Computed values

| formula | case | theory | remark | result |
|---|---|---|---|---|
| underdense amorphous InGaZnO₄ of density 5.24 g/cm³ | Ga atom (bonded to 4 O at 1.82 to 1.86 Å), defect-free, melt-quenched sample 4 | HSE06 on r2SCAN geometries | such values missed their lab check; a learned potential made the glass | quadrupole interaction constant C_Q of the ⁷¹Ga nucleus 17.5 MHz |
| glassy Ga₂O₃ | Ga atom (bonded to 4 O; to 5 O without the defect; 3.61 Å from the defect) at an O vacancy holding two H (charge 0; as two H on metals; the missing O was bonded to 3 Ga; nearest metals Ga at 1.8 Å, Ga at 1.8 Å, Ga at 2.5 Å, Ga at 3.1 Å and Ga at 3.5 Å) | DFT (r2SCAN) | such values missed their lab check; a learned potential made the glass | quadrupole interaction constant C_Q of the ⁷¹Ga nucleus 11.5 MHz; η (EFG) 0.82 |
| amorphous Ga-Zn oxide (Ga:Zn = 5:1) | Ga atom (bonded to 4 O; 2.39 Å from the defect) at an O vacancy (charge +2; the missing O was bonded to 3 Ga and 1 Zn; nearest metals Ga at 1.9 Å, Zn at 2.4 Å, Ga at 2.4 Å, Ga at 2.5 Å and Ga at 3.2 Å) | LAK on r2SCAN geometries | such values missed their lab check; a learned potential made the glass | quadrupole interaction constant C_Q of the ⁷¹Ga nucleus -13.4 MHz |